{"formula": "4H-SiC", "sg": "P63mc", "case": "Ni on Si's site, on the hexagonal site of Si, net spin 2 μB at charge 0 and 3 μB at charge -1", "xc": "DFT-HSE06", "remark": "from an extrapolated curve; such barriers missed their lab check, and real ones can be far lower", "ΔE_b for hole capture, q = -1 (classical, from potential energy curves along the configuration coordinate) [eV]": 0.35}
{"formula": "amorphous indium-gallium oxide (3:1 In:Ga)", "case": "In atom (neighbours O at 2.06, 2.13, 2.16, 2.20, 2.30 and 2.32 Å; nearest metal Ga at 3.04 Å; 4.37 Å from the defect) at an O vacancy (charge +1; the missing O was bonded to 1 In and 2 Ga; nearest metals Ga at 1.7 Å, In at 2.1 Å, Ga at 2.4 Å, Ga at 2.7 Å and Ga at 3.5 Å)", "xc": "DFT-r2SCAN", "remark": "not checked against measurements; a learned potential made the glass; this method's Ga and In couplings were 30 to 70% too small in two measured radicals; the isotropic part lacks core polarization; this form is never the stable one in HSE06", "¹¹⁵In isotropic hyperfine coupling constant [MHz]": 82.5, "¹¹⁵In hyperfine interaction along the principal axis of weakest coupling [MHz]": 81.6, "principal value of A(¹¹⁵In) with the second-largest magnitude [MHz]": 82.1, "strongest principal hyperfine coupling to the indium-115 nucleus [MHz]": 83.7}